Calculations on a (10-10) film of MgNi2In (about 11 Å thick (on the ordered crystal's own axes), with Tl for the outermost In) with DFT-PBEsol yield an average nearest-neighbor distance of 2.453 angstrom, an out-of-plane distance between the outermost atoms of 9.969 angstrom and a nearest-neighbour separation between a substitutional atom and the host film of 2.628 angstrom.
Calculations on the Au3 Cu1 In2 Sn6(10-10) surface in P-3m1, no. 164 (11.4 Å slab) with DFT-PBEsol yield an electron work function of 4.16 eV.
Calculations on Re1 Se1 Te1 in P-1, no. 2 with HSE06+D3 yield a calculated Eg (direct) of 1.485 eV.
Calculations on a Ru atom occupying a Rh lattice site (Ru(Rh)) (next to 8 Pt and 4 Rh) in Pd1 Pt4 Rh3 in C2/m, no. 12 (sublattice concentration 1/12) with DFT-HSE06 yield an energy of substitution of -0.02 eV.